Computed values

Nb in Im-3m, Ti-O pair (Ti on Nb's site and interstitial O), 108-site supercell, 2.15 Å apart, sharing 4 host neighbours, O beside 5 Nb by r2SCAN (remark: not checked against measurements) => binding energy (positive if they attract) 0.209 eV
NiSi in Pnma, Al-C pair (Al on Si's site and C off-centre on a vacant Ni site), MnP type structure, 96-site supercell by RPBE on rescaled r²SCAN geometries (remark: not checked against measurements; may include binding to the vacancy beside C; the interaction reaches far, so further shells and periodic images may matter) => binding energy (of the most stable configuration found, positive if they attract) 0.257 eV
Cu in Fm-3m, Ti-F pair (Ti on Cu's site and F on Cu's site), 108-site supercell, 4.17 Å apart, on lattice sites 3.57 Å apart, sharing no host neighbours by PBEsol on rescaled r²SCAN geometries (remark: the same calculation in r2SCAN missed its lab check on indium's pairs in Cu and Ag) => binding energy (positive if they attract) -0.071 eV
single Sn atom on freestanding pristine monolayer PtSe2 in the 1T phase by r²SCAN+rVV10 (remark: this method missed its lab check; may not be converged; at its deepest site the atom has taken the place of one Pt, which it pushed off) => binding energy (at its deepest site, against the free atom, positive if bound) 2.32 eV, energy relative to bulk Sn (at its deepest site) 1.07 eV
silver in Fm-3m, In_Ag–Mn_Ag defect pair, cell with 108 lattice sites, actual separation 2.97 Å, nominal site separation 2.90 Å, 4 mutual host neighbours by PBEsol on rescaled r²SCAN geometries (remark: the same calculation in r2SCAN missed its lab check on indium's pairs in Cu and Ag) => binding energy (positive if they attract) -0.017 eV
ruthenium in P63/mmc, pair of carbon and nitrogen interstitials, supercell: 96 sites, separation: 2.68 Å, shared host neighbors: 2, Ru neighbors: 6 for C, 6 for N by r2SCAN (remark: not checked against measurements) => binding energy (positive if they attract) -0.356 eV
NiAl in Pm-3m, Cu-O pair (Cu on Ni's site and O off-centre on a vacant Ni site), CsCl type structure, 108-site supercell by RPBE on rescaled r²SCAN geometries (remark: not checked against measurements; may include binding to the vacancy beside O) => binding energy (of the most stable configuration found, positive if they attract) 0.039 eV
cobalt in Fm-3m, pair of hydrogen and oxygen interstitials, 108-atom host supercell by r2SCAN (remark: not checked against measurements; r2SCAN overstates cobalt's moment) => binding energy (of the most stable configuration found, positive if they attract) 0.038 eV
single Sc atom on freestanding 1T-TiS2 monolayer with one S vacancy in the top S layer by r²SCAN+rVV10 (remark: this method missed its lab check; a lower state that displaces an atom of the sheet isn't counted) => binding energy (at its deepest site, against the free atom, positive if bound) 5.77 eV, energy relative to bulk Sc (at its deepest site) -1.58 eV, energy relative to an adatom on the pristine sheet (at its deepest site) 0.40 eV